Simulation summary

According to r2SCAN-D4//PBE0-D3(BJ), the gas-phase reaction NiCl2(py) → NiCl2 + pyridine (py: pyridine) (remark: this method missed its lab check) has a bond dissociation enthalpy, ΔH_298 of 133.5 kJ/mol.
According to HSE06 ΔSCF on r2SCAN+rVV10 geometries, an O atom (bonded to P and In of the surface; one of 2 alike) of reacted O3 (split into 3 × O (on In and P)) on clean InP(110) surface (adsorbate coverage of 0.68 per nm²) (remark: its lab check passed, but had no case like this; other products may be lower) has a BE(O 1s) relative to E_vac of the surface prior to adsorption (single-line experimental calibration) of 535.48 eV.
At the HISS level, Cl on S's site with added H near the interface of amorphous HfO2 on monolayer MoS2 (located in the single layer of MoS2, 1.3 Å off interface #1) (remark: one site in one model; includes a wider rearrangement of the stack; not checked against measurements) shows an Eb(H) at constant q = 0 (vs. free H atom, Eb > 0 means bound) of 3.23 eV and an Eb(H) at constant q = -1 (vs. free H atom, Eb > 0 means bound) of 2.93 eV.
At the r2SCAN+rVV10 level, Mg:ZrO2 in the antipolar Pbca phase, 3.12 cation% Mg, with compensating V_O on 1.56% of O sites (-3% biaxial strain relative to the polar phase's (111) plane, lowest-energy orientation for this phase, one Zr31MgO63 SQS cell) shows an effective CN of Mg of 5.7, a mean bond length around Mg of 2.093 Å, an effective CN of Zr of 6.7, a mean bond length around Zr of 2.125 Å, an effective CN of O of 3.4 and a mean bond length around O of 2.123 Å.
At the r2SCAN-D4//ωB97X-D3(BJ) level, the reaction Ta(SiCl3)Cl4(g) + e⁻ → Ta(SiCl3)Cl3⁺(g, rearranged) + Cl⁻(g) + e⁻ (remark: not checked against measurements) shows an Eth (thermochemical, 0 K) of 7.42 eV.
At the hybrid DFT (HSE06) level, F_i-B_C in 4H-silicon carbide (most stable configuration of each charge state) (remark: a charge isn't stable at this strain; not checked against measurements) shows a defect level E(+1/0) − Ev, (001) biaxial strain of +2% of 0.504 eV.
At the rev-vdW-DF2 level, C2H5* + O* -> CH3CH* + OH* on Ni (111) shows a C–H distance in the transition state, breaking bond of 1.44 Å, a dTS(H-O), forming bond of 1.30 Å, a TS imaginary mode frequency with a frozen slab (absolute value) of 1590 cm⁻¹, a net adsorbate charge at the transition state from Bader analysis of -0.98 e and a change in forward activation energy on including zero-point energy of -0.15 eV.
At the RPBE//r2SCAN+rVV10 level, the reaction PH3(g) → PH2* + H* (dissociative adsorption) at the two atoms of one dimer (bare Si and bare Si) on clean Si(001)-(2×1) (2.36 nm² surface cell) (remark: not checked against measurements) shows an adsorption energy before reaction (negative if bound) of -0.71 eV and an overall reaction energy, from the separated reactants to the product of -1.74 eV.